We ran AM05 on monoclinic In2AlBN4 (Cm, no. 8) (with the lattice vectors of Ga2AlBN4) and found that its mean electron effective mass is 0.32 electron masses.
When tetragonal sodium lithium hydride NaLiH2 (P4/mmm, no. 123) (ε_biax = +1% in the (001) plane) is calculated with PBEsol, the mean electron effective mass is 0.45 electron masses.
We ran r²SCAN on rhombohedral Ba2LaSbO6 (R-3, no. 148) (ε_biax = -1% in the (0001) plane) (remark: doubtful) and found that its mean electron effective mass is 0.67 electron masses.
When monoclinic zinc gallium aluminum oxide Zn2GaAl3O8 (Cm, no. 8) (uniaxial strain ∥ [010]: +2%) is calculated with LDA, the mean electron effective mass is 0.30 electron masses.
We ran PBEsol on RbLaAsCl (R3m) and found that its mean electron effective mass is 1.01 electron masses.
We ran LDA on MgZn4O5 (I-4m2) and found that its mean electron effective mass is 0.17 electron masses.
When rhombohedral yttrium indium aluminum nitride Y2In2AlN5 (R-3m, no. 166) (ε_biax = +3% in the (0001) plane) is calculated with PBEsol, the mean electron effective mass is 0.16 electron masses.
When Y2Sc4AlN7 (Imm2) is calculated with PBE (remark: doubtful: the gap is so narrow that the bands may be inverted), the mean electron effective mass is 0.25 electron masses.